[LDA] rhombohedral N2NbSc in R3m (remark: doubtful: it includes the strain energy of another functional's geometry): ΔEf = -1.98 eV atom⁻¹
[rMS-RPBEl] rhombohedral Cu2Pt3 in R-3m: electronic density of states near the Fermi level (within about 0.4 eV) = 0.810 states/eV per atom
[GGA-PBEsol] tetragonal AuCd2In2Rh in P4mm, 1:1 superlattice: volume per atom = 21.7 A^3/atom
[r²SCAN] tetragonal CuNiP4U2 in P-4m2, 1:1 superlattice: electronic density of states near the Fermi level (within about 0.4 eV) = 0.776 states/eV per atom, spin polarisation in the vicinity of the Fermi level = 63.27 %, largest atomic spin magnetic moment = 1.983 μB
[MN12-L] Zr4CoIr in I422: electronic density of states near the Fermi level (within about 0.4 eV) = 1.045 states/eV per atom
[r²SCAN] orthorhombic AgAuCo2Cu2Sn2 in Pmmm, 1:1 superlattice: electronic density of states near the Fermi level (within about 0.4 eV) = 0.621 states/eV per atom
[HSE] monoclinic CaCdP in C2/m: optical absorption threshold at 10 per micron = 2.340 eV, R at 589 nm = 34.38 %, refractive index n (λ = 589 nm) = 3.832, extinction coefficient κ (λ = 589 nm) = 0.107, refractive index n (λ = 193 nm) = 1.046, extinction coefficient κ (λ = 193 nm) = 1.857
[LDA] cubic AlCo2Ni in Fm-3m: electronic density of states near the Fermi level (within about 0.4 eV) = 1.177 states/eV per atom, spin polarisation in the vicinity of the Fermi level = -57.83 %, largest atomic spin magnetic moment = 0.958 μB